{"formula": "Hf₂CuSi₄", "sg": "Cmcm", "xc": "PBEsol", "DOS near EF (about ±0.4 eV) [states/eV per atom]": 0.258}
{"formula": "YAu₂", "sg": "I4/mmm", "case": "Zn(Au) center, 1 in 18", "xc": "PET-OMat-S (machine-learned potential)", "substitution energy [eV]": 0.7}
{"formula": "CaMn4Ge6", "sg": "I-42m", "case": "(001) surface, 8.7 Å film", "xc": "HSE06", "theoretical energy gap [eV]": 0.0}
{"formula": "Cr₃Al₄", "sg": "I4/mmm", "case": "(100) surface plane, 4.5 Å film", "xc": "AM05", "remark": "doubtful: it includes the strain energy of another functional's geometry", "surface energy per unit area [J/m²]": 2.4}
{"formula": "MgHfBi", "case": "(100) slab, about 11 Å thick ({110} on the underlying tetragonal axes), with Hg for the outermost Mg", "xc": "BLYP", "workfunction [eV]": 3.9}
{"formula": "K₂LiScCl₆", "sg": "I4/m", "case": "(100) surface plane, 6.9 Å film", "xc": "PBEsol", "EA [eV]": 2.5}
{"formula": "MgCd4Se5", "sg": "I-4", "case": "(100) surface, 9.6 Å film", "xc": "HSE06", "surface energy per unit area [J/m²]": 0.6}
{"formula": "MgVO₃", "sg": "Cmcm", "case": "Fe(V) center, 1 in 8", "xc": "r2SCAN+rVV10", "substitution energy [eV]": 4.0}
{"formula": "AgRu", "sg": "R3̄m", "case": "(112̄0) surface plane, 5.4 Å film", "xc": "PBEsol", "surface energy per unit area [J/m²]": 1.9}
{"formula": "Zr₂Cr₃Si", "sg": "P6₃/mmc", "case": "Ti(Cr) center, 1 in 18", "xc": "r2SCAN", "DOS near EF (about ±0.4 eV) [states/eV per atom]": 0.938}
{"formula": "Co₅Ni₄Cu₃", "sg": "Cm", "xc": "PBEsol", "mean atomic volume [Å³/atom]": 11}
{"formula": "In₃Al₂P₃As₂", "sg": "Imm2", "case": "(100) surface plane, 4.1 Å film", "xc": "PBEsol", "ionization potential (IP) [eV]": 5.2}
{"formula": "NaH₂I", "sg": "P2₁/m", "case": "two-dimensional crystal, 2 layers", "xc": "N12", "theoretical smallest valence-to-conduction band gap at the same k-point [eV]": 4.372}
{"formula": "Ta₂NbSb", "sg": "P4₂/mmc", "case": "neutral V(Nb) center, 32-atom cell, from the pure elements", "xc": "PBEsol", "E_form [eV]": 2.8}
{"formula": "K₂AsHF₆", "sg": "P1", "case": "neutral V(F) center (site 5 of 6), 30-atom cell", "xc": "r2SCAN", "total spin moment per cell [Bohr magnetons]": 1, "highest spin magnetic moment among all atomic sites [Bohr magnetons]": 0.209}
{"formula": "KNO2", "sg": "P21/c", "case": "(001) surface, 16.8 Å film", "xc": "LDA", "ionization potential (IP) [eV]": 5.1}
{"formula": "Sc₆MoO₁₂", "sg": "R3̄", "case": "Mn(Sc) center, 1 in 18", "xc": "HSE06", "theoretical maximum bandgap in the neighbourhood of the Fermi energy [eV]": 3.153, "theoretical highest occupied to lowest unoccupied eigenvalue gap [eV]": 3.153, "total spin moment per cell [Bohr magnetons]": 4, "highest spin magnetic moment among all atomic sites [Bohr magnetons]": 3.462}
{"formula": "Y₆Ag₄AlGa", "sg": "I4/mmm", "xc": "r2SCAN+rVV10", "mean atomic volume [Å³/atom]": 23}
{"formula": "antiferrodistortive strontium titanate", "case": "Lu(Ti) center, 1 in 8", "xc": "r2SCAN", "substitution energy [eV]": 2.7}
{"formula": "Y₃Pd₂Mg", "sg": "P4/mmm", "xc": "SevenNet-l3i5 (machine-learned potential)", "elastic constant C44 [GPa]": 14.10, "Poisson's ratio (Voigt–Reuss–Hill average)": 0.380, "longitudinal acoustic velocity (polycrystalline average) [km s⁻¹]": 3.732, "transverse elastic wave velocity in the polycrystal [km s⁻¹]": 1.645, "Debye temperature ΘD from the average sound velocity [K]": 192.8}
{"formula": "CaPdCuGa₂", "sg": "I4̄m2", "xc": "r2SCAN-L", "DOS near EF (about ±0.2 eV) [states/eV per atom]": 0.448}
{"formula": "LaAg₃In₂", "sg": "P6₃/mmc", "xc": "PBEsol", "remark": "doubtful", "DOS near EF (about ±0.4 eV) [states/eV per atom]": 0.369}
{"formula": "BaSc₂S₃", "sg": "P3̄m1", "case": "(112̄0) surface plane, 7.6 Å film", "xc": "PBEsol", "theoretical energy gap [eV]": 0.0}
{"formula": "Ti₃WNi₂", "sg": "P4/mmm", "case": "(110) surface plane, 8.7 Å film", "xc": "SOGGA", "DOS near EF (about ±0.2 eV) [states/eV per atom]": 1.391}
{"formula": "VNiGa", "sg": "P6₃/mmc", "case": "(112̄0) surface plane, 4.1 Å film", "xc": "PBEsol", "DOS near EF (about ±0.2 eV) [states/eV per atom]": 1.192}
{"formula": "TiHf2NbO8", "sg": "P1", "case": "neutral O vacancy (site 3 of 4), 36-atom cell", "xc": "PBEsol", "DOS near EF (about ±0.4 eV) [states/eV per atom]": 0.387, "spin polarization near the Fermi level [%]": 27.96, "total spin moment per cell [Bohr magnetons]": 2.298, "highest spin magnetic moment among all atomic sites [Bohr magnetons]": 0.510}
{"formula": "2H-YCuO₂", "case": "Zn(Cu) center, 1 in 8", "xc": "r2SCAN", "total spin moment per cell [Bohr magnetons]": 1, "highest spin magnetic moment among all atomic sites [Bohr magnetons]": 0.173}
{"formula": "RhBi4", "sg": "P4/nbm", "case": "(110) surface, 19.9 Å film", "xc": "HSE06", "theoretical energy gap [eV]": 0.0, "measured": "bulk RhBi4 (hexagonal): band gap 0 eV (a metal, no gap)"}
{"formula": "HfSHBr", "sg": "R3m", "case": "two-dimensional crystal, 1 layer", "xc": "rev-vdW-DF2", "effective mass of electrons [m_e]": 1.91}
{"formula": "KNaCdSnS₄", "sg": "I4̄", "case": "(100) surface plane, 7.0 Å film", "xc": "HSE06", "theoretical energy gap [eV]": 3.1}
{"formula": "Sc₂S₂Te", "sg": "Immm", "xc": "MACE-MPA-0 (machine-learned potential)", "G_VRH [GPa]": 30.25, "VRH Young's modulus [GPa]": 73.44, "Poisson's ratio (Voigt–Reuss–Hill average)": 0.214, "longitudinal acoustic velocity (polycrystalline average) [km s⁻¹]": 4.751, "transverse elastic wave velocity in the polycrystal [km s⁻¹]": 2.866, "Debye temperature ΘD from the average sound velocity [K]": 321.0}
{"formula": "Y₈P₃S₄", "sg": "C2/m", "case": "neutral Hᵢ center, 30-atom cell", "xc": "LDA", "DOS near EF (about ±0.4 eV) [states/eV per atom]": 0.361}